| crystal | space group | case | method | remark | net spin moment of the cell [μB] | largest spin moment on one atom [μB] |
|---|---|---|---|---|---|---|
| BaMnF4 (barium manganese fluoride) | Cmc21, No. 36 | point defect Cr(Mn), 1 of 4 replaced | r²SCAN | not the ground state | 19 | 4.394 |
| BaSrSi (barium strontium silicide) | F-43m, No. 216 | point defect v(Sr)^×, 24-atom supercell | r2SCAN+D4 | - | 2 | 0.275 |